{"formula": "Pb2ZrTiO6(100) [perovskite (110)] grown on LiZnN(110)", "xc": "r²SCAN+rVV10", "work of separation [J/m²]": 2.08, "shortest distance across [Å]": 1.84, "interface dipole [eV]": 0.533}
{"formula": "P-3m1 MgI2(0001) on P63/mmc Sc2O2S(0001)", "xc": "r²SCAN+rVV10 with HSE06 band edges", "valence offset (film less substrate) [eV]": -0.778, "conduction offset (film less substrate) [eV]": 0.118}
{"formula": "cubic ZnS(110)/c-BN(100) heterointerface, lattice match 2", "xc": "r²SCAN+rVV10 with HSE06 band edges", "valence offset (film less substrate) [eV]": 0.268, "conduction offset (film less substrate) [eV]": -2.12}
{"formula": "amorphous HfO2/PtTa interface", "xc": "r2SCAN", "remark": "a learned potential made the glass; this method failed a lab check: effective work function on HfO₂", "effective work function [eV]": 4.03}
{"formula": "tungsten(V) oxide", "sg": "P-1", "xc": "r2SCAN", "net magnetic moment [μB/atom]": 0.00}
{"formula": "GaN–In0.1875Al0.4375Ga0.375N heterointerface on a (0001) GaN substrate", "xc": "HSE06 with spin–orbit coupling", "electron barrier from the first layer into the second [eV]": -0.0263, "computed first layer's gap [eV]": 3.22, "computed second layer's gap [eV]": 3.27}
{"formula": "InGaP (In content 43.75%)–ZnSTe (Te content 56.25%) heterointerface on a (110) GaAs substrate", "xc": "HSE06 with spin–orbit coupling", "hole barrier from the first layer into the second [eV]": -0.161, "computed first layer's gap [eV]": 1.94, "computed second layer's gap [eV]": 2.04}
{"formula": "Cr3C2(100) grown on SrHfO3(010)", "xc": "r²SCAN+rVV10", "shortest distance across [Å]": 1.93, "interface dipole [eV]": 1.33}
{"formula": "Fm-3m BaF2(111) on Cmcm CsCuO(010), fit 3", "xc": "r²SCAN+rVV10", "work of separation [J/m²]": 0.307, "shortest distance across [Å]": 2.72, "interface dipole [eV]": 1.43}
{"formula": "InP(110)/PbS(110) heterointerface, lattice match 3", "xc": "r²SCAN+rVV10 with HSE06 band edges", "valence offset (film less substrate) [eV]": -0.245, "conduction offset (film less substrate) [eV]": 0.693}
{"formula": "TiC(100)/monolayer GaTe junction", "xc": "r²SCAN+rVV10", "unrelaxed work of separation [J/m²]": 0.353, "spacing [Å]": 3.40, "work function of the contact [eV]": 4.68, "change of vacuum level on adding the sheet [eV]": -0.239}
{"formula": "Ge–GaAsSb (Sb content 31.25%) heterointerface on a (110) GaAs0.75Sb0.25 substrate", "xc": "HSE06 with spin–orbit coupling", "hole barrier from the first layer into the second [eV]": 0.308, "computed first layer's gap [eV]": 0.312, "computed second layer's gap [eV]": 0.848}